alpha-cristobalite SiO2 (101) surface carrying 4.9 × 10¹⁴ single silanols/cm², band of the O-H stretch of weakly hydrogen-bonded OH bonded to Si (the lower in wavenumber of 2 such; one mode per cell) at the reacting site before the step O-H* + Ir(EtCp)(cod) → O-Ir(cod)* + EtCpH (cod = 1,5-cyclooctadiene), supercell cross-section 1.6 nm² by rev-vdW-DF2 (remark: such values missed their lab check in r2SCAN+rVV10) -> harmonic wavenumber 3540 cm-1